Calculated properties

Compound; Space group; System; Functional; Remark; Result
beta-LiPb; -; In at the Pb position, 1 in 16; DFT-PBEsol; -; density of states within about 0.4 eV of the Fermi level 0.350 states/eV per atom
Fe13Ge3; Pm-3m; Li at the Ge position, 1 in 6; DFT-PBEsol; -; "lattice constant a 5.627 Å; mean distance from the doped site to its 8 nearest neighbours 2.421 Å; change in volume per atom 0.017 %"
Y4Pd3Cu; Pmm2; Sc substituting for Y (next to 7 Pd), 1 in 16; r2SCAN+SOC; doubtful: it includes the strain energy of another functional's geometry; substitution energy 0.2 eV
InGa3P2As2; Amm2; Sn substituting for As, 1 in 8; DFT-PBEsol; doubtful; "net spin moment of the cell 0.152 μB; largest spin moment on one atom 0.020 μB"
In5GaP5As; P3m1; Sb at the P position (site 4 of 5), 1 in 20; DFT-r2SCAN; -; substitution energy 0.8 eV
TaRuCoZn; F-43m; -; DFT-r2SCAN; -; density of states within about 0.2 eV of the Fermi level 0.129 states/eV per atom
Sn2PtS5Se; -; neutral Sn vacancy (next to 5 S and 1 Se) in a sheet, 27-atom cell; DFT-r2SCAN; doubtful; electron affinity 5.7 eV
(100) SrCuZnGe2 surface; P4/nmm; 6.4 Å film; DFT-r2SCAN; -; "mean distance to the nearest neighbour 2.644 Å; distance between the film's outermost nuclei 4.682 Å; shortest distance between two atoms 2.391 Å"
(010) MnSbSe2Br surface; Pnma; 7.9 Å film; DFT-HSE06; not the ground state; "mean distance to the nearest neighbour 2.541 Å; distance between the film's outermost nuclei 6.582 Å; shortest distance between two atoms 2.493 Å"
half-Heusler YbPdBi; -; neutral Pd interstitial, 24-atom cell, from the pure elements; DFT-r2SCAN; doubtful; formation energy -0.1 eV
TiS2I2; P-1; atomically thin sheet, 1 layer; PET-OMat-S+D3(BJ) (machine-learned potential); -; cleavage energy 0.3 J/m²
(110) Sr2Pt2GaAl surface; Ibam; 11.4 Å film; DFT-PBEsol; -; work function 3.1 eV
Mg2Zn4S5Se; Cm; In substituting for Zn (site 2 of 4), 1 in 12; r2SCAN+D3(BJ)-ATM; doubtful: the moment doesn't fit the electron count, so bands are partly filled on this k-mesh; "net spin moment of the cell 0.750 μB; largest spin moment on one atom 0.190 μB"
(11-20) Sc2InSe surface; P63/mmc; 9.1 Å film; DFT-r2SCAN; -; surface energy 1.0 J/m²
Sr2Pt4AlSi3; P-4m2; -; DFT-r2SCAN; -; "lattice constant a 4.295 Å; lattice constant c 10.08 Å"
In2Al2SSe3; Pm; -; DFT (LDA); -; hole mass (harmonic mean over directions) 0.334 m_e